Calculations on monolayer In2SeTe2 in the α-In2Se3 structure with atomic sequence Se–In–Te–In–Te from bottom to top (coherent reversal at constant lattice from tetrahedral-bottom, octahedral-top, s = all-atom path length, polar form with tetrahedral site at bottom) with r2SCAN+rVV10 (remark: not checked against measurements; rough, as the gap is nearly or fully closed) yield a height of the central anion layer above the metals' mean position at s = 0.4 Å of 0.44 Å, a height of the central anion layer above the metals' mean position at s = 0.81 Å of 0.40 Å, a height of the central anion layer above the metals' mean position at s = 1.22 Å of 0.33 Å, a height of the central anion layer above the metals' mean position at s = 1.62 Å of 0.25 Å, a height of the central anion layer above the metals' mean position at s = 2.03 Å of 0.16 Å and a height of the central anion layer above the metals' mean position at s = 2.44 Å of 0.06 Å.